Calculated properties

tetragonal Rb2VF4 (No. 139) by r2SCAN+rVV10 → maximum site-projected spin moment 2.397 μB
monoclinic K2RuBr6(001) (No. 12), 11.8 Å thick film by v2-sregTM → maximum site-projected spin moment 1.465 μB
BaMnWO6 (P312), (11-20) surface, 10.2 Å film by LDA+U → maximum site-projected spin moment 2.830 μB
corundum-type V2O3(10-11), 6.0 Å thick film by HSE → maximum site-projected spin moment 1.711 μB